Formula & Symmetry & System & Theory & Remark & Result \\
\hline
monoclinic In2CrF8 & C2/m, monoclinic & - & r2SCAN+U & without LO-TO splitting & highest zone-center phonon frequency 595 cm-1 \\
orthorhombic BaAl4O7 & Pnma, orthorhombic & at 600 K & DFT-r2SCAN & - & lattice thermal conductivity 1.7 W/(m K); isotopically pure lattice thermal conductivity 1.7 W/(m K); lattice thermal conductivity in 100 nm grains 1.7 W/(m K); lattice thermal diffusivity 0.63 mm²/s; isochoric heat capacity 2.71 MJ/(m³ K); heat capacity weighted anharmonic linewidth percent of frequency 6.5 \\
trigonal Sr3Ga3Ge2NbO14 & P321, trigonal & holes & HSE06+SOC & - & Seebeck coefficient at 600 K (doping 1e+18 per cm³) 793 μV/K; Seebeck coefficient at 600 K (doping 1e+19 per cm³) 595 μV/K; Seebeck coefficient at 600 K (doping 1e+20 per cm³) 396 μV/K; Seebeck coefficient at 600 K (doping 1e+21 per cm³) 198 μV/K \\
monoclinic FeBAs2O6 & C2/c, monoclinic & - & r2SCAN+U+rVV10 & - & highest phonon frequency 1019 cm-1; highest longitudinal phonon frequency at gamma 1019 cm-1; mean phonon frequency 435 cm-1; Debye temperature of the mean phonon frequency 835 K; widest phonon gap 29 cm-1; zero point energy 81.0 meV/atom \\